Simulation summary

When the (11-20) surface of ZnMoN2 (space group P63/mmc) (4.3 Å film) is calculated with SG4 (remark: doubtful: it includes the strain energy of another functional's geometry), the surface energy per unit area is 2.71 J m-2. We ran r2SCAN on the (100) Ga1 Ir2 Ti1 surface (space group I4/mmm) (film thickness 4.1 Å) and found that its surface energy per unit area is 2.44 J m-2. When the (110) surface of CeO (space group Fm-3m) (12.2 Å film) is calculated with r2SCAN, the surface energy per unit area is 1.69 J m-2. When the (100) As1 F1 Sr1 Zn1 surface (space group P4/nmm) (film thickness 6.1 Å) is calculated with PBEsol, the surface energy per unit area is 0.79 J m-2. We ran r2SCAN on the (100) Cu1 Ir2 Sc3 surface (space group Cmmm) (film thickness 6.8 Å) and found that its surface energy per unit area is 1.65 J m-2. When the (11-20) surface of LaPt4CuGa2 (space group R-3m) (10.6 Å film) is calculated with HSE06 (remark: doubtful: it includes the strain energy of another functional's geometry), the surface energy per unit area is 1.30 J m-2. We ran Stillinger-Weber (force field) on the (110) Hg2 S1 Se1 surface (space group I-42d) (film thickness 12.7 Å) and found that its surface energy per unit area is 0.59 J m-2. We ran LDA on the (100) La1 O1 Sn1 surface (space group P4/nmm) (film thickness 8.1 Å) (remark: doubtful: it includes the strain energy of another functional's geometry) and found that its surface energy per unit area is 0.74 J m-2. We ran HSE06 on the (11-20) Bi2 Ca1 Li2 Na2 surface (space group R-3m) (film thickness 7.4 Å) and found that its surface energy per unit area is 0.46 J m-2. We ran HISS on the (100) Ag8 Al1 surface (space group I4/mmm) (film thickness 8.5 Å) (remark: doubtful: it includes the strain energy of another functional's geometry) and found that its surface energy per unit area is 0.98 J m-2. We ran HISS on the (100) Al1 Pd2 surface (space group I4/mmm) (film thickness 13.2 Å) (remark: doubtful: it includes the strain energy of another functional's geometry) and found that its surface energy per unit area is 1.99 J m-2. We ran LDA on the (101) K1 P2 Rh2 surface (space group I4/mmm) (film thickness 3.7 Å) (remark: doubtful: it includes the strain energy of another functional's geometry) and found that its surface energy per unit area is 1.23 J m-2. We ran MS1 on the (001) Ca3 Fe1 N3 surface (space group Cmcm) (film thickness 9.9 Å) (remark: doubtful: it includes the strain energy of another functional's geometry) and found that its surface energy per unit area is 0.81 J m-2. When the (110) Cu2 Mo1 Ti3 surface (space group P4/mmm) (film thickness 6.7 Å) is calculated with HSE06 (remark: doubtful: it includes the strain energy of another functional's geometry), the surface energy per unit area is 2.12 J m-2. When the (001) surface of NpN (space group Fm-3m) (4.8 Å film) is calculated with PET-OMat-S (machine-learned potential), the surface energy per unit area is 0.94 J m-2. When the (001) surface of LiO2 (space group Pa-3) (12.0 Å film) is calculated with rev-vdW-DF2 (remark: doubtful: it includes the strain energy of another functional's geometry), the surface energy per unit area is -0.13 J m-2.